elementary step MoBr<sub>4</sub>(ads) + Si(ads) → MoBr<sub>3</sub>(ads) + SiBr(ads) on the Si-terminated (110) surface of Mo<sub>3</sub>Si by harmonic transition-state theory on RPBE//rev-vdW-DF2 (remark: the saddle has no imaginary mode on a rigid slab; the barrier may be too low, as DFT didn't follow the whole path) => 200 °C forward rate constant per site at unit coverages, log10(k/s⁻¹) 8.2, 300 °C forward rate constant per site at unit coverages, log10(k/s⁻¹) 9.0, 400 °C forward rate constant per site at unit coverages, log10(k/s⁻¹) 9.6, lg(k<sub>rev</sub>/s⁻¹) at 300 °C, site-normalised, unit coverages 4.1
amorphous In-Ga-Zn oxide (In:Ga:Zn = 1:1:2), O atom (bonded to 1 In, 1 Ga and 2 Zn at 1.86 to 2.13 Å), defect-free, quenched sample 4 by LAK on r²SCAN geometries (remark: such values missed their lab check; a learned potential made the glass) => NQCC C_Q for ¹⁷O 3.49 MHz
gaseous WOCl4(C2H4), name: tetrachloro(ethylene)oxotungsten by binary-encounter-Bethe (BEB) theory on Hartree-Fock orbitals with an ωB97M-V threshold (remark: not checked against measurements; Hartree-Fock's electronic state may differ from DFT's) => electron-impact total ionization cross section (TICS) at 100 eV 20.7 Å², electron-impact total ionization cross section (TICS) at 200 eV 16.6 Å², electron-impact total ionization cross section (TICS) at 500 eV 9.76 Å², electron-impact total ionization cross section (TICS) at 1000 eV 5.92 Å²
α-quartz SiO<sub>2</sub> [P3<sub>2</sub>21], defect pair of P replacing Si and H at an interstitial site (P<sub>Si</sub>–H<sub>i</sub>), charge -1, spin 1/2, about C1 symmetry, nucleus: O with 1 Si at 1.59 Å and 1 P at 1.77 Å, 1.77 Å from the atom with the most spin by PBEsol on HSE06 geometries (remark: this charge is never the stable one) => ¹⁷O Fermi contact term -90.0 MHz, electron–nuclear dipolar coupling constant T for ¹⁷O (A∥ = A<sub>iso</sub> + 2T) -13.7 MHz, ¹⁷O C<sub>Q</sub> -6.50 MHz, atomic spin population (Voronoi partitioning) 0.100 electrons
(CH3)2NNH2/W(110) by detailed balance with unit sticking on rev-vdW-DF2 (remark: this method missed its lab check on binding energies) => log10(k<sub>des</sub>/s⁻¹) at 200 °C -1.2, log10(k<sub>des</sub>/s⁻¹) at 300 °C 2.1, log10(k<sub>des</sub>/s⁻¹) at 400 °C 4.4
cubic IrAl [Pm-3m], freestanding (100) thin film (t = 3.14 nm), 21 atomic planes, both outermost planes Al, [010] transport at 300 K by r2SCAN meta-GGA (remark: not checked against measurements; magnetic here, unlike the bulk, perhaps spuriously) => ballistic conductance per width G/W at -0.2 eV relative to the Fermi level 11.3 G₀/nm, ballistic conductance per width G/W at -0.1 eV relative to the Fermi level 12.0 G₀/nm, ballistic conductance per width G/W at +0.1 eV relative to the Fermi level 15.6 G₀/nm, ballistic conductance per width G/W at +0.2 eV relative to the Fermi level 18.8 G₀/nm
elementary step CF<sub>3</sub>CO* + * → CF<sub>2</sub>CO* + F* on Ir(211) by RPBE//rev-vdW-DF2 (remark: not checked against measurements) => energy change of the surface reaction, each species adsorbed on its own 0.47 eV
Pt(MeCp)Me3 adsorbed on Mo(110), with half a layer of O in threefold hollows (2×1), associative (non-dissociative) adsorption at 0.89 nm⁻² by rev-vdW-DF2 (remark: not checked against measurements) => E<sub>ad</sub> (negative values indicate attraction to the surface) -0.84 eV
sublimation 1/2 Al2(StBu)6(s) → AlC12H27S3(g), molecular crystal, space group P-1, 1 formula unit per primitive cell, an ordered model of a disordered crystal by r²SCAN-D4//rev-vdW-DF2 (remark: the same calculation in rev-vdW-DF2 missed its lab check on differences between like compounds) => sublimation energy excluding zero-point and thermal contributions 161.0 kJ mol⁻¹, sublimation enthalpy at 298 K, estimated as the static lattice energy magnitude minus 2RT 156.1 kJ mol⁻¹
MoP [P-6m2], free-standing 3.08 nm thick (10-10) film, 22 atomic layers, unlike faces with the top one P-terminated by r2SCAN meta-GGA => g(E<sub>F</sub>), electronic density of states per atom at the Fermi level 0.436 states/(eV atom)
amorphous InGaZnO<sub>4</sub> with a low mass density of 5.24 g cm⁻³, O atom (bonded to 1 In, 1 Ga and 1 Zn; 2.76 Å from the defect) at an O vacancy holding one H (charge +1; as H on metal; the missing O was bonded to 1 In, 1 Ga and 1 Zn; nearest metals Ga at 1.6 Å, Zn at 2.1 Å, In at 2.5 Å, Zn at 3.0 Å and In at 3.6 Å) by LAK on r²SCAN geometries (remark: such values missed their lab check; a learned potential made the glass) => NQCC C_Q for ¹⁷O 4.86 MHz
amorphous In-Ga-Zn oxide (In:Ga:Zn = 4:2:3), Zn atom (neighbours O at 1.92, 1.96, 1.99 and 2.02 Å; nearest metal Ga at 3.07 Å; 2.33 Å from the defect) at an O vacancy (charge +1; the missing O was bonded to 1 In, 1 Ga and 1 Zn; nearest metals Ga at 1.9 Å, Zn at 2.3 Å, In at 2.6 Å, Zn at 3.0 Å and In at 3.5 Å) by HSE06 on r²SCAN geometries (remark: a learned potential made the glass; it may ionize in a larger cell; this form is never the stable one in HSE06) => local s spin magnetization inside the PAW sphere 0.000 electrons, p-orbital spin population in the atom's PAW sphere 0.004 electrons, d component of the site-projected spin magnetisation (PAW sphere) 0.008 electrons
isolated neutral C–Ga atom pair, lowest state found, a positive value means Ga is the positive end of the dipole by scalar-relativistic r²SCAN => dipole moment with the atoms 0.9 Å apart 1.55 D, dipole moment with the atoms 1 Å apart 0.90 D, dipole moment with the atoms 1.1 Å apart 1.36 D, dipole moment with the atoms 1.2 Å apart 1.73 D, dipole moment with the atoms 1.3 Å apart 1.99 D, dipole moment with the atoms 1.4 Å apart 2.16 D
HfZrO4 [Pc], N on O's site, polar orthorhombic phase, Hf and Zr in alternate (001) planes, charge 0, spin 1/2, on the O site with 2 Hf and 1 Zr at a mean 2.11 Å, about C1 symmetry, nucleus: Zr with 6 O at 2.04 to 2.29 Å and 1 N at 2.20 Å, 2.2 Å from the atom with the most spin by PBEsol on HSE06 geometries (remark: this charge is never the stable one; the isotropic part is numerically unsure by about 3 MHz; the isotropic part lacks core polarization) => a<sub>iso</sub>(⁹¹Zr) 7.80 MHz
3C-SiC, Si self-interstitial (Si<sub>i</sub>), most stable geometry for each charge state by HSE06 hybrid DFT (remark: the spin is unsure; not checked against measurements) => Ω<sub>rel</sub> for q = +2 with E<sub>F</sub> at the valence-band maximum 8.2 Å³, charge-state +2 relaxation volume, Fermi level pinned to the conduction band edge 7.4 Å³, strain derivative of the defect formation energy, dE_f/dε, for biaxial tension in the (001) plane, q = +2, E<sub>F</sub> at the VBM -157 meV/%, strain derivative of the defect formation energy for uniaxial stress along [110] (tensile strain positive), charge state +2, E<sub>F</sub> at the VBM, minimum over defect orientations -89 meV/%, formation energy change per unit tensile strain under [110] uniaxial stress, highest value over orientations, q = +2, E<sub>F</sub> at the valence band maximum -77 meV/%
Si(100)-(2×1), with one H on each dimer atom, reaction Si-H* + MoOF4 → Si-F* + MoHOF3, 1.18 nm² cell by r²SCAN+rVV10 => Si–F separation at the saddle point for the bond that forms 1.93 angstrom, Mo–H separation at the saddle point for the bond that forms 1.94 angstrom, Si–H separation at the saddle point for the bond that breaks 1.60 angstrom, Mo–F separation at the saddle point for the bond that breaks 2.15 angstrom, lower limit of the transition-state imaginary frequency 68 1/cm, ZPE contribution to the energy of the transition state measured from the separated reactants -0.01 eV